Simulation summary

| Crystal | Case | Functional | Remark | Result |
|---|---|---|---|---|
| bare W(110) | C atom (in C2H6Ga; bonded to 3 H and Ga) of the adsorbed product of the step GaMe3 → GaMe2* + Me*, coverage 0.88 per nm² | r²SCAN ΔSCF on r²SCAN+rVV10 geometries | not checked against measurements; the product may have lower forms | work-function-corrected C 1s BE shift (adsorbate-free surface Φ added) relative to C coordinated to 3 H and one Ga in trimethylgallium (TMG) vapor -1.24 eV; initial-state part of the C 1s shift (relative to C bonded to 3 H and Ga in gaseous GaMe3, after adding the adsorbate-free surface's work function) 1.10 eV; final-state (screening) part of the C 1s shift (relative to C bonded to 3 H and Ga in gaseous GaMe3, after adding the adsorbate-free surface's work function) -2.34 eV |
| hydroxylated anatase TiO₂(001) at a terminal OH coverage of 4.7 nm⁻² | C atom (in C9H21O6Ti; bonded to 2 O and 2 C) of the adsorbed product of the step O-Ti(OiPr)3* + O3 → O-Ti(OiPr)2(OCMe2-OOOH)* (earlier: Ti(OiPr)4 binds at O-H and loses OiPr as iPrOH), coverage 0.78 per nm² | PBEsol ΔSCF on r²SCAN+rVV10 geometries | not checked against measurements; the real surface's full reconstruction is left out; the product may have lower forms | core-level C 1s binding-energy shift (relative to C bonded to H, O and 2 C in gaseous Ti(OiPr)4) 1.37 eV |